Simulation summary

AgCuBaO2 (C2/c) | hybrid DFT (HSE06) | median of the energy distribution of optical transitions 6.802 eV
Li4CaBi2 (C2/m) | EV93 | median of the energy distribution of optical transitions 2.916 eV